First-principles data

ZrPd4Zn2In (P4/mmm, No. 123)
functional: DFT-r2SCAN
Fermi-level DOS projected onto Zr 4d orbitals (per eV per Zr atom): 0.99
Fermi-level DOS projected onto Pd 4d orbitals (per eV per Pd atom): 0.20
Fermi-level DOS projected onto Zn 3d orbitals (per eV per Zn atom): 0.007
Fermi-level DOS projected onto In 5s orbitals (per eV per In atom): 0.082
Fermi-level DOS projected onto In 5p orbitals (per eV per In atom): 0.38

Fr2KV3F12 (R-3, No. 148)
functional: r²SCAN+U shifted to the HSE06 gap
refractive index extrapolated to infinite wavelength: 1.54
electronic part of the relative permittivity (εel): 2.36
589 nm refractive index: 1.56
zero-frequency electronic birefringence Δn(0): 0.038
optical birefringence at 589 nm: 0.031
Abbe number: 29

NaTlW2O8 (P2/c, No. 13)
functional: DFT-r2SCAN
EFG Vzz (Na): -0.59 ×10²¹ V/m²
EFG asymmetry (Na): 0.21
size of the Na NMR quadrupolar coupling CQ: 1.48 MHz
highest Na NQR frequency: 0.747 MHz
EFG Vzz (Tl): -15.4 ×10²¹ V/m²
EFG asymmetry (Tl): 0.99

Sm2CdGe2 (P4/mbm)
functional: DFT-r2SCAN
L* (CIELAB colour): 76
a* value: 0.00
CIE b*: 0.00
CIE 1976 a,b chroma: 0.00

TlBa2InI6 (R3, No. 146)
functional: r²SCAN+rVV10
⟨q_Bader⟩(Tl): 0.60 e
⟨q_Bader⟩(Ba): 1.52 e
⟨q_Bader⟩(In): 0.65 e
⟨q_Bader⟩(I): -0.72 e

Zr2Se3 (C2/c)
functional: DFT-r2SCAN
density of states at the Fermi level: 0.45 per eV per atom

CaNiF6 (R-3, No. 148)
functional: r²SCAN+U shifted to the HSE06 gap
ordinary index no at 589 nm (E ⊥ c): 1.71
refractive index n in the crystallographic c direction at λ = 589 nm: 1.73

C10H16N6NiO6 (P21/c)
functional: r²SCAN+rVV10
electron effective mass me* along the b direction: 5.0 m_0
me* (14° from [100]): 5.6 m_0
electron effective mass at 14° from the normal to the ab plane: 18 m_0

La2CuAl (Imm2, No. 44)
functional: DFT-r2SCAN
size of the Al NMR quadrupolar coupling CQ: 4.84 MHz
highest Al NQR frequency: 1.33 MHz

NiRhCuGe (F-43m, No. 216)
functional: DFT-r2SCAN
Fermi-level DOS projected onto Ni 3d orbitals (per eV per Ni atom): 0.89
Fermi-level DOS projected onto Rh 4d orbitals (per eV per Rh atom): 0.88
Fermi-level DOS projected onto Cu 3d orbitals (per eV per Cu atom): 0.12
Fermi-level DOS projected onto Ge 4s orbitals (per eV per Ge atom): 0.034
Fermi-level DOS projected onto Ge 4p orbitals (per eV per Ge atom): 0.43

MgH2P2O6·4H2O (P-1, No. 2)
functional: r²SCAN+rVV10
hole effective mass mh* at 8° from [010]: 1.6 m_0
effective hole mass along a direction tilted 16° from the normal to the b–c plane: 4.5 m_0

LuCo4B4 (P42/nmc)
functional: DFT-r2SCAN
Fermi-level DOS projected onto Lu 5d orbitals (per eV per Lu atom): 0.26
Fermi-level DOS projected onto Lu 4f orbitals (per eV per Lu atom): 0.003
Fermi-level DOS projected onto Co 3d orbitals (per eV per Co atom): 0.49
Fermi-level DOS projected onto B 2p orbitals (per eV per B atom): 0.14